NaTlS in P4/nmm was studied in vdW-DF2 (remark: doubtful: the cell is unstable against strain in DFT), where its elastic tensor component C11 equals 39.31 GPa, its elastic tensor component C12 equals 12.51 GPa, its elastic tensor component C13 equals 20.99 GPa, its elastic tensor component C33 equals 41.19 GPa and its elastic tensor component C44 equals -6.27 GPa.